Compound & System & Theory & Remark & Result \\
\hline
one added water molecule (whole or as two hydroxyls) in amorphous In-Ga-Zn oxide (In:Ga:Zn = 3:2:1) & charge 0, as two hydroxyls, with O bonded to In at 2.19 Å, In at 2.27 Å, In at 2.38 Å, and O bonded to Ga at 1.96 Å, Ga at 2.02 Å & r2SCAN meta-GGA & a learned potential made the glass & maximum harmonic wavenumber ν̃_max of the defect atoms, host held fixed 3085 cm^-1; average partial charge of that oxygen from Bader analysis -1.32 e \\
Cl on O's site in amorphous In-Zn oxide (In:Zn = 2:1) & charge +1, as a chloride ion, with Cl bonded to In at 2.54 Å, In at 2.69 Å & r2SCAN meta-GGA & a learned potential made the glass & maximum harmonic wavenumber ν̃_max of the defect atoms, host held fixed 265 cm^-1; Bader effective charge of that Cl -0.70 e \\